First-principles data

Compound	Space group	System	Functional	Remark	Result
V_N–S complex near the SiO₂/polar GaN interface	-	1.3 Å into the GaN from its (0001) gallium-face interface with SiO₂ (interface 1)	DFT-HSE06	one site in one model; the defect moves or rebonds away from this site; includes a wider rearrangement of the stack; not checked against measurements	binding energy (positive if bound) relative to a free S atom (charge 0 before and after) 4.73 eV; binding energy (positive if bound) relative to a free S atom (charge -1 before and after) 4.57 eV; binding energy (positive if bound) relative to a free S atom (Fermi level at the CBM of GaN) 4.57 eV
Si2=N• dangling bond near the Si₂N₂O/Si(001) interface	-	4.7 Å into the amorphous Si2N2O from interface 2, total charge 0, reaction: N• + H2 → N-H + H	LC-ωPBE	one path at one site in one model; the released atom ends up bonded, not free; not checked against measurements	energy of the final state relative to the neutral dangling bond alone and H2 in the gas -0.32 eV
bare anatase TiO2(101)	-	reaction AlMe2* → AlMe* + Me* (further dissociation; following AlMe3 → AlMe2* + Me*; the grafted Al is bonded to two O of the surface), 1.16 nm² cell	RPBE//r2SCAN+rVV10	not checked against measurements	reaction energy 0.69 eV; reaction energy (to the product, at the best site found) 0.43 eV
Al(N(CH₃)₃) dissociation to Al + N(CH₃)₃ (all species adsorbed on Pt(111))	-	-	optB88-vdW//rev-vdW-DF2	this method puts whole depositions too far uphill	reaction energy (each species adsorbed separately) 0.61 eV
C	Fd-3m	Fe on C's site, charge -1, spin 1/2, about C3v symmetry, nucleus: C with 3 C at 1.49 to 1.52 Å and 1 Fe at 1.75 Å, 1.75 Å from the atom with the most spin, mean of 3 alike	DFT-HSE06	-	isotropic ¹³C hyperfine coupling a -16.8 MHz; axial ¹³C hyperfine coupling b (A∥ = a + 2b) 0.84 MHz; net spin on the atom (in its Voronoi cell) -0.001 electrons; net s spin on the atom (in its PAW sphere) -0.003 electrons; net p spin on the atom (in its PAW sphere) -0.013 electrons
one adsorbed Bi atom on an Rh(100) substrate	-	-	DFT-PBEsol	the same calculation in r2SCAN+rVV10 missed its lab check on metal adatoms	adsorption energy from the free atom (negative if bound) -5.293 eV
Si₂Cl₆* dissociation to SiCl₂SiCl₃* + Cl* over I-precovered (5.1 nm⁻²), Si-terminated C54-TiSi₂(111)	-	simulation cell of 1.36 nm² in the surface plane	optB88-vdW//rev-vdW-DF2	the same calculation in rev-vdW-DF2 missed its lab check on clean surfaces' barriers; the layer rearranges into a higher form than its reference, and a lower one may exist; only an estimate, as no saddle converged	activation barrier from the adsorbed reactant 2.31 eV; energy of the transition state relative to the gas-phase reactant 1.63 eV
W	Im-3m	ordered alloy with Mn on 1 of 16 W sites, neutral W15Mn cell of symmetry Pm-3m, in tension along [100], other stresses relaxed	DFT-r2SCAN	-	strain energy (at 15% tensile strain) 275.9 meV/atom; strain energy (at 17.5% tensile strain) 340.7 meV/atom; strain energy (at 20% tensile strain) 400.3 meV/atom
pristine Ru(0001) after an uptake of 15.9 Cl atoms nm⁻²	-	recoil ejection of Cl from the surface, primary knock-on atom Cl in the topmost position, 1 Cl–Ru bond to the slab, directed along the normal toward vacuum, 0.76 nm² cell, 0 K	RPBE on r2SCAN geometries	the same calculation in r2SCAN missed its lab check on differences between elements' cohesive energies	frozen-atom removal energy (to take neutral Cl far away with every atom frozen) 2.51 eV
monoclinic ZrO2	P21/c	N on O's site next to Y on Zr's site, in its lowest form at each charge	DFT-r2SCAN	not checked against measurements	relaxation volume (charge +1, Fermi level at the valence band top) 9.9 Å³; relaxation volume (charge +1, Fermi level at the conduction band bottom) 10.0 Å³
amorphous Ga-Zn-O with Ga:Zn = 1:1	-	O atom (of a hydroxyl; neighbours Ga at 1.85 Å (which has 4 O), Zn at 1.97 Å (4 O); H at 0.971 Å; 0.97 Å from the defect) at interstitial H (charge +1; as a hydroxyl; nearest metals Ga at 2.4 Å, Zn at 2.6 Å, Ga at 2.7 Å, Zn at 2.9 Å and Ga at 3.1 Å), broadening of 1 eV, energy axis shifted so the ZnO peak matches experiment	r2SCAN with half a core hole	not checked against measurements; a learned potential made the glass	peak cross-section of the O K-edge absorption (the only peak) 1.45 Mb
wurtzite AlN	P63mc	Ge on Al's site next to Ti on Al's site, charge +1, spin 1/2, about Cs symmetry, nucleus: Al with 4 N at 1.87 to 1.90 Å, 2.97 Å from the atom with the most spin, mean of 2 alike	DFT-HSE06	-	quadrupole coupling eQVzz/h of ²⁷Al 3.45 MHz; field-gradient asymmetry η 0.68; net spin on the atom (in its Voronoi cell) 0.003 electrons
amorphous In-Zn-O with In:Zn = 1:1	-	In atom (bonded to 5 O at 2.11 to 2.18 Å), no defects, quench #6	r2SCAN with semicore states	such values missed their lab check, which had only other elements; a learned potential made the glass	quadrupole coupling C_Q of ¹¹⁵In 158 MHz
O vacancy decorated with 2 H atoms near the amorphous ZrO₂/amorphous SiO₂ interface	-	within non-crystalline ZrO₂, 1.2 Å from interface no. 1	DFT-HSE06	one site in one model; a metastable level; this method missed its lab check	transition level above valence band of amorphous ZrO2 (+2/+1) 4.23 eV; transition level above valence band of amorphous ZrO2 (+1/0) 2.68 eV
the transition state of the gas-phase protolysis Ta(CH3)3Cl2 + HI → Ta(CH3)3ClI + HCl	-	singlet path	ωB97X-D3(BJ)	-	Ta-Cl distance (breaking bond) 2.56 Å; Ta-Cl Mayer bond order (breaking bond) 0.65; H-I distance (breaking bond) 1.80 Å; H-I Mayer bond order (breaking bond) 0.58; Ta-I distance (forming bond) 2.99 Å; Ta-I Mayer bond order (forming bond) 0.52
dimerized Ge(100)-(2×1) with one terminal Ge-F bond per dimer atom	-	etch step (*Ge)2(*GeF)GeF + MeOH(g) → (*Ge)2(*GeF)Ge(OCH3) + HF(g) (MeOH replacing F), periodic slab with a lateral area of 1.28 nm²	r2SCAN+rVV10	-	length of the new Ge-O bond in the product 1.77 Å
substitutional Si on the C site near the interface of SiO₂ on the polar faces of 4H-SiC, model 3	-	0.5 Å into the 4H-SiC from interface 2, the C face, (000-1), of 4H-SiC against SiO2, at a site bonded to 4 Si, Fermi level at the VBM of 4H-SiC, against Si and graphite	DFT-HSE06	one site in one model; includes a wider rearrangement of the stack; not converged with the cell's size; not checked against measurements	formation energy (charge +1) 2.57 eV; formation energy (charge 0) 3.20 eV
C₂H₅ on CH₂CHCH₂-precovered Ir(111) (2.9 CH₂CHCH₂/nm²)	-	simulation cell of 1.03 nm² in the surface plane	rev-vdW-DF2	-	net Bader charge on the adsorbate -0.14 e; work function change on adsorption 0.19 eV; highest harmonic wavenumber of the adsorbate 2978 cm-1
gaseous Al(NMe2)2	-	name: bis(dimethylamido)aluminium	G0W0@ωB97X-D3(BJ)//ωB97X-D3(BJ)	not checked against measurements	binding energy of occupied level 1 (counted from the highest, with levels of like energy grouped) 7.6 eV; binding energy of occupied level 2 (counted from the highest, with levels of like energy grouped) 8.2 eV; binding energy of occupied level 3 (counted from the highest, with levels of like energy grouped) 8.4 eV; binding energy of occupied level 4 (counted from the highest, with levels of like energy grouped) 8.7 eV; binding energy of occupied level 5 (counted from the highest, with levels of like energy grouped) 11.6 eV; binding energy of occupied level 6 (counted from the highest, with levels of like energy grouped) 12.7 eV
cubic strontium titanate	-	point defect P_O, each chemical potential set to the energy per atom of the pure element	r2SCAN with HSE06 band edges	an unsure finite-size correction; not checked against measurements	formation energy with Fermi level in mid gap 1.47 eV; most stable charge with Fermi level in mid gap 7 e
unpassivated TiN(100) surface	-	etch step CH3Cl(g) → CH3 (on 1 Ti) + Cl (on 1 Ti) (CH3Cl breaking its C-Cl bond), lateral cell area of 1.16 nm²	rev-vdW-DF2//r2SCAN+rVV10	not checked against measurements; its electronic state is in doubt	activation barrier (from the adsorbed state) 0.43 eV; transition-state energy (relative to the separated reactants) -0.02 eV; reverse barrier 1.74 eV; overall barrier (largest rise from any state to a later one) 0.43 eV
HBr/Cu₂O(111) (2.4 molecules nm⁻² adsorbed on the clean surface)	-	lateral cell area of 1.24 nm²	HSE06//r2SCAN+rVV10	a rebuilt layer, which a real surface needn't reach	highest occupied level of the slab's upper half (relative to vacuum) -5.92 eV; lowest unoccupied level of the slab's upper half (relative to vacuum) -5.45 eV
acetic acid adsorbed on bare Si(111), with adatoms and rest atoms (2×2)	-	not dissociated, surface concentration 0.65E14 cm-2	rev-vdW-DF2//r2SCAN+rVV10	the same calculation in r2SCAN+rVV10 missed its lab check; at best metastable, as a reacted form is lower in r2SCAN+rVV10; a bond of the surface opens	adsorption energy (negative if bound) -0.99 eV
amorphous In-Ga oxide (In:Ga = 2:1)	-	In atom (neighbours O at 2.07, 2.12, 2.15, 2.24 and 2.36 Å; nearest metal Ga at 2.97 Å; 2.45 Å from the defect) at an O vacancy holding one H (charge 0; as H on metal; the missing O was bonded to 2 In and 2 Ga; nearest metals In at 1.8 Å, Ga at 2.1 Å, In at 2.5 Å, Ga at 2.9 Å and In at 3.0 Å)	HSE06 on r2SCAN geometries	a learned potential made the glass; it may ionize in a larger cell; this form is never the stable one in HSE06	net s spin on the atom (in its PAW sphere) 0.041 electrons; net p spin on the atom (in its PAW sphere) 0.045 electrons; net d spin on the atom (in its PAW sphere) 0.013 electrons